PBEsol on HSE06 geometries run on α-Al2O3 in R-3c, interstitial Ni, charge +3, spin 1/2, about Ci symmetry, nucleus: O with 1 Ni at 1.85 Å and 4 Al at 1.92 to 2.20 Å, 1.85 Å from the atom with the most spin, mean of 2 alike finished: isotropic ¹⁷O hyperfine coupling a = -9.83 MHz, axial ¹⁷O hyperfine coupling b (A∥ = a + 2b) = -2.94 MHz, quadrupole coupling eQVzz/h of ¹⁷O = -4.83 MHz, net spin on the atom (in its Voronoi cell) = 0.009 electrons
r²SCAN on HSE06 geometries run on monoclinic hafnium dioxide, point defect Pb_Hf, charge -1, spin 1/2, about C1 symmetry, nucleus: O with 3 Hf at 2.12 to 2.19 Å and 1 Pb at 2.30 Å, 2.3 Å from the atom with the most spin (remark: this charge is never the stable one; in a test radical the isotropic part was over 25% off the all-electron value) finished: isotropic ¹⁷O hyperfine coupling a = -73.4 MHz, axial ¹⁷O hyperfine coupling b (A∥ = a + 2b) = -16.6 MHz
HSE06 hybrid DFT run on hexagonal lanthanum(III) oxide in P-3m1, no. 164, (N_O + Si_La) complex, charge +3, spin 1/2, on the O site with 4 La at a mean 2.39 Å, about C1 symmetry, nucleus: O with 1 N at 1.36 Å and 4 La at 2.71 to 3.03 Å, 1.36 Å from the atom with the most spin finished: isotropic ¹⁷O hyperfine coupling a = -28.6 MHz, axial ¹⁷O hyperfine coupling b (A∥ = a + 2b) = -49.0 MHz, quadrupole coupling eQVzz/h of ¹⁷O = -11.4 MHz, field-gradient asymmetry η = 0.76, net spin on the atom (in its Voronoi cell) = 0.279 electrons, net s spin on the atom (in its PAW sphere) = 0.005 electrons
PBEsol on HSE06 geometries run on alpha-quartz germanium oxide in P3121, no. 152, point defect Ti_Ge, charge +1, spin 1/2, about C1 symmetry, nucleus: O with 1 Ge at 1.76 Å and 1 Ti at 1.76 Å, 2.88 Å from the atom with the most spin (remark: a lower, rearranged state exists) finished: isotropic ¹⁷O hyperfine coupling a = -2.23 MHz, axial ¹⁷O hyperfine coupling b (A∥ = a + 2b) = -8.04 MHz, quadrupole coupling eQVzz/h of ¹⁷O = -4.47 MHz, net spin on the atom (in its Voronoi cell) = 0.052 electrons
DD-PBE0 on HSE06 geometries run on zircon-type hafnium(IV) silicate, (La_Hf + H_i) complex, charge +2, spin 1, about C1 symmetry, nucleus: O with 1 Si at 1.64 Å and 1 Hf at 2.07 Å, 6.67 Å from the atom with the most spin (remark: the defect's images may have set the spin's place) finished: isotropic ¹⁷O hyperfine coupling a = -33.1 MHz, axial ¹⁷O hyperfine coupling b (A∥ = a + 2b) = -43.9 MHz, quadrupole coupling eQVzz/h of ¹⁷O = -8.70 MHz, net spin on the atom (in its Voronoi cell) = 0.534 electrons
DD-PBE0 on HSE06 geometries run on wurtzite ZnO in P63mc, Ir on Zn's site, charge 0, spin 3/2, about C3v symmetry, nucleus: O with 4 Zn at 1.96 to 1.98 Å, 4.94 Å from the atom with the most spin, mean of 3 alike finished: isotropic ¹⁷O hyperfine coupling a = -0.99 MHz, axial ¹⁷O hyperfine coupling b (A∥ = a + 2b) = -0.17 MHz, quadrupole coupling eQVzz/h of ¹⁷O = 0.34 MHz, net spin on the atom (in its Voronoi cell) = 0.002 electrons
r²SCAN on HSE06 geometries run on beta-Ga2O3 in C2/m, Ca on Ga's site next to Cl on O's site, charge +2, spin 1, on the Ga site with 4 O at a mean 1.84 Å and the O site with 3 Ga at a mean 1.91 Å, about C1 symmetry, nucleus: O with 3 Ga at 1.89 to 2.04 Å, 5.38 Å from the atom with the most spin (remark: in a test radical the isotropic part was over 25% off the all-electron value) finished: isotropic ¹⁷O hyperfine coupling a = -39.5 MHz, axial ¹⁷O hyperfine coupling b (A∥ = a + 2b) = -41.9 MHz
r²SCAN on HSE06 geometries run on ordered Hf0.5Zr0.5O2 in Pc, no. 7, (W_Hf + Y_Hf) complex, polar orthorhombic phase, Hf and Zr in alternate (001) planes, charge -1, spin 1, about C1 symmetry, nucleus: O with 1 W at 2.10 Å, 2 Zr at 2.17 to 2.25 Å and 1 Hf at 2.23 Å, 2.1 Å from the atom with the most spin (remark: in a test radical the isotropic part was over 25% off the all-electron value) finished: isotropic ¹⁷O hyperfine coupling a = -2.30 MHz, axial ¹⁷O hyperfine coupling b (A∥ = a + 2b) = 1.68 MHz
PBEsol on HSE06 geometries run on tetragonal strontium titanium oxide in I4/mcm, no. 140, point defect Os_Ti, charge +2, spin 1, about C1 symmetry, nucleus: O with 1 Os at 1.88 Å, 1 Ti at 2.12 Å and 2 Sr at 2.71 to 2.79 Å, 1.88 Å from the atom with the most spin, mean of 2 alike (remark: some of the distortion may be the host's own) finished: isotropic ¹⁷O hyperfine coupling a = -0.54 MHz, axial ¹⁷O hyperfine coupling b (A∥ = a + 2b) = -7.78 MHz, net spin on the atom (in its Voronoi cell) = 0.098 electrons
PBEsol on HSE06 geometries run on α-quartz silicon(IV) oxide, (Zr_Si + Cu_i) complex, charge 0, spin 1/2, about C1 symmetry, nucleus: O with 2 Si at 1.63 to 1.64 Å and 1 Cu at 2.13 Å, 2.13 Å from the atom with the most spin (remark: this charge is never the stable one) finished: isotropic ¹⁷O hyperfine coupling a = -38.2 MHz, axial ¹⁷O hyperfine coupling b (A∥ = a + 2b) = -2.65 MHz, quadrupole coupling eQVzz/h of ¹⁷O = -4.80 MHz, net spin on the atom (in its Voronoi cell) = 0.025 electrons
HSE06 hybrid DFT run on bixbyite indium sesquioxide in Ia-3, no. 206, point defect Be_In, charge 0, spin 1/2, on the In site with 6 O at a mean 2.19 Å, about C1 symmetry, nucleus: O with 3 In at 2.18 to 2.25 Å, with the most spin (remark: a lower, rearranged state exists) finished: isotropic ¹⁷O hyperfine coupling a = -50.3 MHz, axial ¹⁷O hyperfine coupling b (A∥ = a + 2b) = -127 MHz, quadrupole coupling eQVzz/h of ¹⁷O = -13.1 MHz, field-gradient asymmetry η = 0.07, net spin on the atom (in its Voronoi cell) = 0.863 electrons, net s spin on the atom (in its PAW sphere) = 0.013 electrons
PBEsol on HSE06 geometries run on C-type yttrium(III) oxide, point defect Ti_Y, charge +2, spin 1/2, on the Y site with 6 O at a mean 2.28 Å, about C1 symmetry, nucleus: O with 1 Ti at 1.94 Å and 3 Y at 2.41 to 2.51 Å, 2.98 Å from the atom with the most spin finished: isotropic ¹⁷O hyperfine coupling a = -2.93 MHz, axial ¹⁷O hyperfine coupling b (A∥ = a + 2b) = -6.72 MHz, quadrupole coupling eQVzz/h of ¹⁷O = 1.77 MHz, net spin on the atom (in its Voronoi cell) = 0.043 electrons